HSEsol run on Pd1 Pt1 Si1 (Pm), Co_Pt (site 1 of 3), site fraction 1/12 finished: N(E) within ~0.4 eV of E_F = 0.202 states/eV per atom
HSE12s run on Pt2 Ta5 Ti1 (P-4m2) finished: N(E) within ~0.4 eV of E_F = 0.630 states/eV per atom
optPBE-vdW run on Co1 Pt1 Ti1 W1 (Pmmm) finished: N(E) within ~0.4 eV of E_F = 0.935 states/eV per atom
BEEF-vdW run on C1 Nb1 Sn1 Ti1 (P-6m2), Ga_Sn (next to 6 Nb and 6 Sn), site fraction 1/8 finished: N(E) within ~0.4 eV of E_F = 0.526 states/eV per atom
DFT-PBEsol run on Ni7 Ta1 (P-6m2), neutral V_Ni (site 2 of 3), 24-atom supercell finished: N(E) within ~0.4 eV of E_F = 1.363 states/eV per atom
DFT-r2SCAN run on Ge4 Pd1 Rh3 Sr2 (P-4m2), neutral Geᵢ, 30-atom supercell finished: N(E) within ~0.4 eV of E_F = 0.492 states/eV per atom
DFT-PBEsol run on Al4 Ca1 Mg8 (C2/m), neutral Oᵢ, 26-atom supercell finished: N(E) within ~0.4 eV of E_F = 0.370 states/eV per atom
DFT-PBEsol run on Al3 Cu1 (R-3m), Hg_Al (site 1 of 4), site fraction 1/24 finished: N(E) within ~0.4 eV of E_F = 0.373 states/eV per atom
DFT (LDA) run on HfZrTi4N6 (P3m1), neutral Hf-on-Ti antisite (site 1 of 4), 48-atom cell finished: N(E) within ~0.4 eV of E_F = 0.391 states/eV per atom
DFT-PBEsol run on Cu1 Mg5 Ni2 O8 (P4/mmm) finished: N(E) within ~0.4 eV of E_F = 0.227 states/eV per atom, spin polarization near E_F = -4.57 %, maximum site-projected spin moment = 1.387 μB
vdW-DF-cx run on Al2 B2 Os1 (P4/mbm) finished: N(E) within ~0.4 eV of E_F = 0.246 states/eV per atom
DFT-PBEsol run on InAl5 (P4/mmm), neutral In-on-Al antisite (site 3 of 3), 54-atom cell (remark: doubtful) finished: N(E) within ~0.4 eV of E_F = 0.398 states/eV per atom